Calculations on inverse trirutile V2WO6 with r²SCAN yield a modulus of rigidity of 103 GPa and a modulus of elasticity of 267 GPa.
Calculations on InGeSe3 (#148) with r²SCAN yield a modulus of rigidity of 14 GPa and a modulus of elasticity of 35 GPa.
Calculations on Cu2ZnSiTe2Se2 (#5) with r²SCAN yield a modulus of rigidity of 29 GPa and a modulus of elasticity of 76 GPa.
Calculations on TiVN2 (#166) with GGA-PBEsol yield a modulus of rigidity of 198 GPa and a modulus of elasticity of 493 GPa.
With r²SCAN, we obtain for BaAg2O2 (#141) a modulus of rigidity of 21 GPa and a modulus of elasticity of 57 GPa.
With r²SCAN, we obtain for MnGa2O4 (#74) a modulus of rigidity of 79 GPa and a modulus of elasticity of 209 GPa.
With r2SCAN+rVV10, we obtain for Ga2TeS2 (#109) a modulus of rigidity of 24 GPa and a modulus of elasticity of 57 GPa.
Calculations on Ca4SmO(BO3)3 (#8) with r²SCAN yield a modulus of rigidity of 42 GPa and a modulus of elasticity of 111 GPa.